With DFT-r2SCAN, we obtain for Te_i in CdTe (spin magnetic moments of 1 and 0 μB in charge states +1 and 0, respectively) (remark: this method missed its lab check) a charge-state transition level (0/+1) referenced to the VBM of 0.15 eV and a charge-state transition level (0/+1) under the CBM of 1.02 eV.
With DFT-HSE06, we obtain for Cu_Al in rhombohedral LaAlO3 (spin magnetic moments of 1 and 0 μB in charge states -1 and -2, respectively) a charge-state transition level (-2/-1) referenced to the VBM of 4.27 eV and a charge-state transition level (-2/-1) under the CBM of 1.19 eV.
With r2SCAN with HSE06 band edges, we obtain for Mn_In in InAlP2 (#115) (remark: less sure for a partly filled d or f shell; this method missed its lab check) a charge-state transition level (0/+1) referenced to the VBM of 0.18 eV, a charge-state transition level (0/+1) under the CBM of 2.08 eV, a charge-state transition level (-1/0) referenced to the VBM of 0.68 eV and a charge-state transition level (-1/0) under the CBM of 1.59 eV.
With DFT-HSE06, we obtain for Sb on Al's site in InAl3P4 (P-43m) (an ordered alloy) (remark: a charge may not be stable; the host's gap may be too narrow) a charge-state transition level (-1/0) referenced to the VBM of 2.33 eV and a charge-state transition level (-1/0) under the CBM of 0.07 eV.
Calculations on Pt_S point defect in suspended monolayer 1T-SnS2 with r2SCAN+rVV10 (remark: one charge is never the lowest in HSE06 (negative U); such values missed their lab check) yield a charge-state transition level (+1/+2) referenced to the VBM of 0.54 eV, a charge-state transition level (+1/+2) under the CBM of 1.41 eV, a CTL (+2/+1) w.r.t. vacuum of -6.57 eV, a charge-state transition level (0/+1) referenced to the VBM of 0.00 eV, a charge-state transition level (0/+1) under the CBM of 1.95 eV and a CTL (+1/0) w.r.t. vacuum of -7.11 eV.
With DD-RSH-CAM, we obtain for Au_i in Al7BN8 (#8) (ordered alloy) (remark: a lower state may be missing; spin-orbit coupling matters here, and is left out; less sure for a partly filled d or f shell; a charge may not be stable; the carriers may be the host's own; this method missed its lab check) a charge-state transition level (-3/-2) referenced to the VBM of 5.17 eV and a charge-state transition level (-3/-2) under the CBM of 0.72 eV.
Calculations on the Ge_Si–Mg_Si complex in 4H-SiC (#186) (Si(h) and Si(k) sites, total magnetization 2 μ_B (q = 0) and 1 μ_B (q = -1)) with DFT-HSE06 (remark: the pair isn't bound at some charges) yield a charge-state transition level (-1/0) referenced to the VBM of 0.68 eV and a charge-state transition level (-1/0) under the CBM of 2.46 eV.
Calculations on O on N's site beside O on N's site in free-standing monolayer h-BN with DFT-HSE06 (remark: such values missed their lab check) yield a charge-state transition level (+1/+2) referenced to the VBM of 0.92 eV, a CTL (+2/+1) w.r.t. vacuum of -5.65 eV, a charge-state transition level (0/+1) referenced to the VBM of 2.36 eV and a CTL (+1/0) w.r.t. vacuum of -4.20 eV.
With DFT-HSE06, we obtain for Ag_Zn in ZnInGaO4 (#160) (remark: less sure for a partly filled d or f shell; a charge may not be stable; the carriers may be the host's own; the host's gap may be too narrow) a charge-state transition level (+1/+2) referenced to the VBM of 0.05 eV.
Calculations on the S_N–Si_Al complex in AlN (energetically preferred configuration in each charge state) with DFT-r2SCAN (remark: not checked against measurements) yield a charge-state transition level (0/+1) referenced to the VBM of 3.80 eV, a dε(+1/0)/dP, referenced to the VBM of 14 meV/GPa and a d(EC − ET)/dp, +1/0 level of 28 meV/GPa.
With DD-RSH-CAM, we obtain for interstitial Pd in B4C (Cm) (remark: a lower state may be missing; less sure for a partly filled d or f shell; this method missed its lab check) a charge-state transition level (0/+1) referenced to the VBM of 0.79 eV, a charge-state transition level (0/+1) under the CBM of 3.23 eV, a charge-state transition level (-2/0) referenced to the VBM of 3.43 eV and a charge-state transition level (-2/0) under the CBM of 0.58 eV.
Calculations on H_Sb in Al2SbAs (#115) (ordered alloy) with r2SCAN+rVV10 with HSE06 band edges (remark: a charge may not be stable; spin-orbit coupling matters here, and is left out) yield a charge-state transition level (0/+2) referenced to the VBM of 0.23 eV and a charge-state transition level (0/+2) under the CBM of 1.10 eV.
With r2SCAN+rVV10 with HSE06 band edges + a hydrogenic model with r2SCAN's band mass, we obtain for Li_Ga in GaAlSb2 (#115) (ordered alloy) (remark: spin-orbit coupling matters here, and is left out) a charge-state transition level (-1/0) referenced to the VBM of 0.02 eV, a charge-state transition level (-1/0) under the CBM of 1.07 eV, a charge-state transition level (-2/-1) referenced to the VBM of 0.09 eV and a charge-state transition level (-2/-1) under the CBM of 1.01 eV.
With DD-r2SCAN, we obtain for the P_Ge–V_Ge complex in Ge (spin magnetic moments of 0 and 1 μB in charge states -1 and -2, respectively) (remark: the spin is unsure; depends on the cell's size) a charge-state transition level (-2/-1) referenced to the VBM of 0.36 eV and a charge-state transition level (-2/-1) under the CBM of 0.34 eV.
Calculations on S on O's site next to Sc on Hf's site in monoclinic HfO2 (P21/c) (in its lowest form at each charge) with DD-r2SCAN (remark: not checked against measurements) yield a charge-state transition level (-1/+1) referenced to the VBM of 2.75 eV, a dε(+1/-1)/dP, referenced to the VBM of -1 meV/GPa and a d(EC − ET)/dp, +1/-1 level of 9 meV/GPa.
With G₀W₀@r2SCAN + r2SCAN relaxation energies, we obtain for interstitial Co in InAl3As4 (P-43m) (an ordered alloy) (remark: a lower state may be missing; less sure for a partly filled d or f shell; not converged with the cell's size; not checked against measurements) a charge-state transition level (-1/0) referenced to the VBM of 2.13 eV.